Calculated properties

Crystal	Space group	System	Functional	Remark	Result
HfO2	Pca21	La on Hf's site next to Ta on Hf's site, charge -3, spin 1/2, about C1 symmetry, nucleus: Hf with 7 O at 2.05 to 2.20 Å, 3.44 Å from the atom with the most spin	DD-PBE0 on HSE06 geometries	the electron may be partly the host's own	net spin within the atom's Voronoi cell 0.008 electrons
cubic yttrium oxide	Ia-3	V<sub>O</sub>–Ge<sub>Y</sub> complex, charge 0, spin 1/2, on the Y site with 6 O at a mean 2.28 Å, about C1 symmetry, nucleus: O with 4 Y at 2.21 to 2.35 Å, 3.86 Å from the atom with the most spin	r²SCAN on HSE06 geometries	this charge is never the stable one	net spin within the atom's Voronoi cell 0.038 electrons
diamond cubic silicon	-	N<sub>i</sub>–S<sub>Si</sub> complex, charge 0, spin 1/2, about Cs symmetry, nucleus: Si with 1 S at 2.30 Å and 3 Si at 2.34 to 2.35 Å, 3.9 Å from the atom with the most spin	PBEsol on HSE06 geometries	the cell is far too small for this state	net spin within the atom's Voronoi cell 0.056 electrons
ordered Hf<sub>0.5</sub>Zr<sub>0.5</sub>O<sub>2</sub>	Pc	Ti<sub>Hf</sub>–La<sub>Zr</sub> complex, polar orthorhombic phase, Hf and Zr in alternate (001) planes, charge -2, spin 1/2, about C1 symmetry, nucleus: Hf with 7 O at 2.04 to 2.23 Å, 3.49 Å from the atom with the most spin	DD-PBE0 on HSE06 geometries	-	net spin within the atom's Voronoi cell 0.001 electrons
hexagonal La2O3	P-3m1	Si on La's site next to a vacancy of O, charge 0, spin 1/2, on the O site with 4 La at a mean 2.39 Å, about Cs symmetry, nucleus: La with 6 O at 2.38 to 2.76 Å, with the most spin, mean of 2 alike	PBEsol on HSE06 geometries	this charge is never the stable one	net spin within the atom's Voronoi cell 0.169 electrons
4H-SiC	P63mc	Mg on Si's site next to Sc on Si's site, 4H polytype, charge -1, spin 1, on the hexagonal site of Si and the quasi-cubic site of Si, about C1 symmetry, nucleus: Sc with 4 C at 2.10 to 2.18 Å, part of the defect, 2.1 Å from the atom with the most spin	DD-PBE0 on HSE06 geometries	the ground state is unsure	net spin within the atom's Voronoi cell 0.082 electrons
rutile titanium dioxide	P4<sub>2</sub>/mnm	Tc<sub>Ti</sub> center, charge -1, spin 1, about D2h symmetry, nucleus: Ti with 6 O at 1.86 to 2.05 Å, 2.84 Å from the atom with the most spin, mean of 2 alike	DD-PBE0 on HSE06 geometries	-	net spin within the atom's Voronoi cell -0.039 electrons
monoclinic zirconia	-	N<sub>O</sub>–Cl<sub>O</sub> complex, charge +1, spin 1/2, on the O site with 3 Zr at a mean 2.09 Å and the O site with 3 Zr at a mean 2.09 Å, about C1 symmetry, nucleus: Zr with 5 O at 2.04 to 2.24 Å, 1 N at 2.16 Å and 1 Cl at 2.63 Å, 2.16 Å from the atom with the most spin	HSE06	this charge is never the stable one	net spin within the atom's Voronoi cell -0.006 electrons; N<sub>s</sub>↑ − N<sub>s</sub>↓ in the atom's PAW sphere -0.003 electrons; d contribution to the site's PAW-sphere spin magnetisation -0.008 electrons; f-projected spin magnetization within the atom's PAW sphere 0.001 electrons
germanium-I	-	S<sub>Ge</sub>–Ga<sub>Ge</sub> complex, at the measured lattice, charge 0, spin 1/2, about C3v symmetry, nucleus: Ge with 4 Ge at 2.45 to 2.46 Å, 3.94 Å from the atom with the most spin, mean of 6 alike	r²SCAN on HSE06 geometries	the cell is far too small for this state; sensitive to the k-mesh	net spin within the atom's Voronoi cell 0.015 electrons
zinc-blende SiGe	F-43m	interstitial Mn, an ordered alloy, charge 0, spin 3/2, about C3v symmetry, nucleus: Si with 4 Ge at 2.40 Å, 9.91 Å from the atom with the most spin, mean of 3 alike	r²SCAN on HSE06 geometries	the ground state is unsure	net spin within the atom's Voronoi cell -0.001 electrons
cubic diamond (carbon)	-	Mo<sub>C</sub> center, charge +1, spin 1/2, about C2v symmetry, nucleus: C with 3 C at 1.50 to 1.54 Å and 1 Mo at 1.86 Å, 1.86 Å from the atom with the most spin, mean of 2 alike	r²SCAN on HSE06 geometries	-	net spin within the atom's Voronoi cell 0.014 electrons
bixbyite indium oxide	-	Zn<sub>In</sub>–Ga<sub>In</sub> complex, charge 0, spin 1/2, on the In site with 6 O at a mean 2.18 Å and the In site with 6 O at a mean 2.19 Å, about C1 symmetry, nucleus: In with 6 O at 2.13 to 2.27 Å, 4.83 Å from the atom with the most spin	r²SCAN on HSE06 geometries	a lower, rearranged state exists	net spin within the atom's Voronoi cell 0.001 electrons
hafnon (hafnium silicate)	-	P<sub>Si</sub>–F<sub>O</sub> complex, charge +1, spin 1/2, about Cs symmetry, nucleus: Hf with 7 O at 2.09 to 2.26 Å and 1 F at 2.22 Å, 3.52 Å from the atom with the most spin	r²SCAN on HSE06 geometries	this charge is never the stable one	net spin within the atom's Voronoi cell 0.012 electrons
zinc-blende gallium arsenide	-	W<sub>Ga</sub> center, charge 0, spin 1/2, about D2d symmetry, nucleus: Ga with 4 As at 2.45 to 2.46 Å, 8.02 Å from the atom with the most spin, mean of 4 alike	DD-PBE0 on HSE06 geometries	the ground state is unsure	net spin within the atom's Voronoi cell 0.002 electrons
zinc-blende GaP	F-43m	Nb on Ga's site, charge +1, spin 1/2, about D2d symmetry, nucleus: Ga with 4 P at 2.35 to 2.41 Å, 3.88 Å from the atom with the most spin, mean of 4 alike	r²SCAN on HSE06 geometries	-	net spin within the atom's Voronoi cell -0.001 electrons
wurtzite ZnO	P63mc	Ag on Zn's site next to Mg on Zn's site, charge 0, spin 1/2, about C1 symmetry, nucleus: Ag with 4 O at 2.08 to 2.29 Å, part of the defect and with the most spin	r²SCAN on HSE06 geometries	-	net spin within the atom's Voronoi cell 0.368 electrons
2H-aluminum nitride	-	Y<sub>Al</sub>–Ti<sub>Al</sub> complex, charge -1, spin 1, about Cs symmetry, nucleus: Ti with 5 N at 2.04 to 2.69 Å, part of the defect and with the most spin	PBEsol on HSE06 geometries	-	net spin within the atom's Voronoi cell 1.310 electrons
β-silicon nitride	P6<sub>3</sub>/m	Ti<sub>Si</sub>–Al<sub>Si</sub> complex, charge 0, spin 1/2, about C1 symmetry, nucleus: Si with 4 N at 1.73 to 1.74 Å, 3.34 Å from the atom with the most spin	PBEsol on HSE06 geometries	-	net spin within the atom's Voronoi cell 0.001 electrons
rutile tin dioxide	P4<sub>2</sub>/mnm	Ir<sub>Sn</sub> center, charge +1, spin 1, about D2h symmetry, nucleus: Sn with 6 O at 2.05 to 2.15 Å, 3.73 Å from the atom with the most spin, mean of 4 alike	PBEsol on HSE06 geometries	-	net spin within the atom's Voronoi cell 0.003 electrons
zinc-blende indium phosphide	-	V<sub>In</sub>–Si<sub>In</sub> complex, charge -1, spin 1/2, about C1 symmetry, nucleus: P with 3 In at 2.55 to 2.56 Å, with the most spin	DD-PBE0 on HSE06 geometries	-	net spin within the atom's Voronoi cell 0.676 electrons
β-Ga2O3	C2/m	Fe on Ga's site next to Zn on Ga's site, charge +1, spin 3/2, on the Ga site with 4 O at a mean 1.84 Å and the Ga site with 6 O at a mean 2.00 Å, about C1 symmetry, nucleus: Ga with 6 O at 1.91 to 2.16 Å, 3.09 Å from the atom with the most spin	DD-PBE0 on HSE06 geometries	the ground state is unsure	net spin within the atom's Voronoi cell 0.006 electrons
α-gallium nitride	-	In<sub>Ga</sub>–Cd<sub>Ga</sub> complex, charge 0, spin 1/2, about Cs symmetry, nucleus: Cd with 4 N at 2.14 to 2.25 Å, part of the defect, 2.25 Å from the atom with the most spin	PBEsol on HSE06 geometries	-	net spin within the atom's Voronoi cell 0.040 electrons
zircon-type ZrSiO<sub>4</sub>	-	H<sub>i</sub>–La<sub>Zr</sub> complex, charge -1, spin 1/2, about C1 symmetry, nucleus: Zr with 8 O at 2.15 to 2.36 Å, with the most spin	PBEsol on HSE06 geometries	this charge is never the stable one	net spin within the atom's Voronoi cell 0.523 electrons